According to PBEsol, the crystal surface cut parallel to the (11 -1 1) plane of cubic cobalt (space group Fm-3m, No. 225) (stepped surface with (100) terraces, unreconstructed) (remark: not checked against measurements) has a work function of 4.68 eV.